Formula & Space group & Method & Mean distance between the tin site and the 4 closest atoms [Å] \\
\hline
AlIn₃Sn₂S₂ & C2, #5 & HSE & 2.748 \\
BaBeSnO₄ & Cm, #8 & HSE & 1.940 \\
Ga₃SnCN₃ & Pm, #6 & r²SCAN & 2.079 \\
Ge₇Sn & Cm, #8 & r²SCAN & 2.605 \\
CaZrSn₂O₇ & C2, #5 & r²SCAN & 1.966 \\
Sn & P2₁/m, #11 & r²SCAN & 2.852 \\
KNaMg₂Sn₄O₁₀F₂ & C2/m, #12 & r²SCAN & 1.949 \\
SnS₂ & P2₁/c, #14 & r²SCAN+D3(BJ) & 2.415 \\